We ran HSE06 ΔSCF on r2SCAN+rVV10 geometries on a C atom (in C11H20O2; bonded to H and 2 C) of reacted 2,2,6,6-tetramethyl-3,5-heptanedione (enol) (turned into C12H23O2 (with CH3 from the slab, on Si)) on amorphous SiO$_{2}$ with a surface Si-CH$_{3}$ density of 4.1 nm⁻² (θ = 0.34 nm⁻²) (remark: not checked against measurements; one small patch, and a learned potential made the glass; other products may be lower) and found that its core-level C 1s binding-energy shift (relative to C bonded to H and 2 C in gaseous Hthd) is -1.23 eV.

We ran r2SCAN ΔSCF on r2SCAN+rVV10 geometries on a C atom (in C9H24HfN3; bonded to 3 H and C; one of 3 alike) of the adsorbed product of the step O-H* + Hf(NEtMe)4 → O-Hf(NEtMe)3* + HNEtMe on silicon (100) surface (2×1) whose dimers each carry one hydrogen atom and one OH group, with all the groups on the same side of the row (θ = 0.85 nm⁻²) (remark: not checked against measurements; the product may have lower forms) and found that its shift in C 1s binding energy from that of C bonded to 3 H and another C in tetrakis(ethylmethylamino)hafnium vapour is -0.75 eV, its initial-state part of the C 1s shift (relative to C bonded to 3 H and C in gaseous Hf(NEtMe)4) is 0.40 eV and its final-state (screening) part of the C 1s shift (relative to C bonded to 3 H and C in gaseous Hf(NEtMe)4) is -1.15 eV.

When a C atom (in C5H7O; bonded to 3 H and C; one of 2 alike) of reacted acetylacetone (enol) (split into C5H7O (on Ta) and OH (on Ta)) on distorted, bare (100) slab of cubic TaN (θ = 0.65 nm⁻²) is calculated with PBEsol ΔSCF on r2SCAN+rVV10 geometries (remark: not checked against measurements; the thin slab distorts; the surface is metastable, as it has a lower form; the slab is probably too thin, so it may be 0.4 eV off; other products may be lower), the core-level C 1s binding-energy shift (relative to C bonded to 3 H and C in gaseous Hacac, 1.49 Å from its heavy neighbour, after adding the adsorbate-free surface's work function) is -2.99 eV.

We ran PBEsol ΔSCF on r2SCAN+rVV10 geometries on a C atom (in C4H10AlO; bonded to H, O and 2 C) of reacted AlMe2(OiPr) (split into C4H10AlO (on Al and O) and CH3 (on Al)) on clean α-Al$_{2}$O$_{3}$(0001) surface (θ = 0.73 nm⁻²) (remark: not checked against measurements; other products may be lower) and found that its C 1s binding energy shift relative to C bonded to H, O and 2 C in gas-phase AlMe2(OiPr) is 0.16 eV.

When a C atom (bonded to 3 H and Si; one of 2 alike) of intact adsorbed SiMe2(NMe2)2 on bare Ru(0001) slab (θ = 0.99 nm⁻²) is calculated with PBEsol ΔSCF on r2SCAN+rVV10 geometries (remark: not checked against measurements; the hole is probably overscreened in this small cell), the C 1s core-level shift (CLS) referenced to C with 3 H and one Si as neighbors in the free SiMe2(NMe2)2 molecule, with the adsorbate-free substrate's work function added is -0.04 eV.

When a C atom (in C2H5; bonded to 3 H and C) of reacted ZnEt2 (split into C2H5Zn (on N and Si) and C2H5 (on Si)) on bare β-Si3N4(0001) (coverage 0.67 per nm²) is calculated with r2SCAN ΔSCF on r2SCAN+rVV10 geometries (remark: not checked against measurements; the surface is metastable, as it has a lower form; other products may be lower), the core-level C 1s binding-energy shift (relative to C bonded to 3 H and C in gaseous ZnEt2) is -0.59 eV, the initial-state part of the C 1s shift (relative to C bonded to 3 H and C in gaseous ZnEt2) is 0.55 eV and the final-state (screening) part of the C 1s shift (relative to C bonded to 3 H and C in gaseous ZnEt2) is -1.14 eV.

When a substitutional Mg dopant paired with a substitutional O dopant in diamond (C) (charge -2, atom: C with 3 C at 1.47 to 1.49 Å and 1 Mg at 1.85 Å, 1.8 Å from the defect) is calculated with HSE06 ΔSCF on r2SCAN geometries (remark: such values missed their lab check), the C 1s core-level shift relative to the perfect crystal is -4.88 eV.

When a C atom (bonded to H, 2 C and Mg; one of 2 alike) of intact adsorbed MgCp2 on bare amorphous InGaZnO4 (coverage 0.86 per nm²) is calculated with HSE06 ΔSCF on r2SCAN+rVV10 geometries (remark: not checked against measurements; one small patch, and a learned potential made the glass; partly dissociated, with a bond stretched by over 18%; at best metastable, as a reacted form is lower), the ΔE$_{B}$(C 1s) relative to C bound to H, 2 C and Mg in the free Mg(C5H5)2 molecule is -0.38 eV.

When a C atom (bonded to H, C and N, and to Ru of the surface; one of 2 alike) of intact adsorbed pyrrole on clean (110)-oriented RuAl surface (θ = 1.00 nm⁻²) is calculated with r2SCAN ΔSCF on r2SCAN+rVV10 geometries (remark: not checked against measurements), the core-level C 1s binding-energy shift (relative to C bonded to H, N and C in gaseous pyrrole, after adding the adsorbate-free surface's work function) is -1.11 eV, the initial-state part of the C 1s shift (relative to C bonded to H, N and C in gaseous pyrrole, after adding the adsorbate-free surface's work function) is 1.81 eV and the final-state (screening) part of the C 1s shift (relative to C bonded to H, N and C in gaseous pyrrole, after adding the adsorbate-free surface's work function) is -2.92 eV.

When a C atom (bonded to 3 H and Si; one of 3 alike) of intact adsorbed trimethyl(pyrrolidino)silane on hydroxylated ($\bar{1}$11) face of monoclinic-phase HfO$_{2}$ bearing 2.3 terminal and 2.3 bridging OH groups per square nanometer (θ = 0.76 nm⁻²) is calculated with r2SCAN ΔSCF on r2SCAN+rVV10 geometries (remark: not checked against measurements), the core-level C 1s binding-energy shift (relative to C bonded to 3 H and Si in gaseous SiMe3(NC4H8)) is -0.33 eV, the initial-state part of the C 1s shift (relative to C bonded to 3 H and Si in gaseous SiMe3(NC4H8)) is 0.86 eV and the final-state (screening) part of the C 1s shift (relative to C bonded to 3 H and Si in gaseous SiMe3(NC4H8)) is -1.19 eV.

When a C atom (bonded to H, O and C, and to Ti of the surface) of intact adsorbed MeCHO on clean (100)-oriented TiN surface (θ = 0.86 nm⁻²) is calculated with RPBE ΔSCF on r2SCAN+rVV10 geometries (remark: not checked against measurements), the core-level C 1s binding-energy shift (relative to C bonded to H, O and C in gaseous MeCHO, after adding the adsorbate-free surface's work function) is -6.73 eV.

When a C atom (in C4HF5; bonded to H and 2 C) of reacted hexafluorobutadiene (split into C4HF5 (with H from the slab, on N) and F (with no bond to the surface)) on AlN(0001) with NH$_{2}$ (θ = 3/4) and NH$_{3}$ (θ = 1/4) coadsorbed on separate top-layer Al atoms (θ = 1.00 nm⁻²) is calculated with HSE06 ΔSCF on r2SCAN+rVV10 geometries (remark: not checked against measurements; the slab has an unscreened polarization field; other products may be lower), the core-level C 1s binding-energy shift (relative to C bonded to 2 C and F in gaseous C4F6) is -5.48 eV.